1. amorphous InGaZnO4 quenched at 3 K/ps, O atom (bonded to 1 Ga and 2 Zn; 2.45 Å from the defect) at an O vacancy holding one H (charge -1; as H on metal; the missing O was bonded to 1 Ga and 3 Zn; nearest metals Zn at 2.0 Å, Ga at 2.0 Å, In at 2.1 Å, Zn at 2.8 Å and Ga at 2.9 Å): HSE06 on r2SCAN geometries (remark: such values missed their lab check; a learned potential made the glass; metals trap two of the electrons, and in HSE06 such forms are almost never as stable as charge +1) quadrupole coupling C_Q of ¹⁷O 4.90 MHz